Computed values

According to HSE06, Hg2Cd3S4Te in R3m has a computed VBM–CBM gap of 0.00 eV.
According to rVV10, TaSe5 in Cmcm has a computed VBM–CBM gap of 0.00 eV.